Simulation summary

K2YBiTe4 (#10) was studied in r2SCAN+rVV10, where its closest Y–Te contact distance equals 3.10 Å, its closest Bi–Te contact distance equals 3.14 Å and its closest K–Te contact distance equals 3.47 Å.
Within DFT-r2SCAN, Ge3O4 (P42/mbc) is found to have a C11 of 101 GPa, a C12 of 90.8 GPa, a C13 of 46.5 GPa, a C33 of 244 GPa, a C44 of 37.8 GPa and a C66 of 63.9 GPa.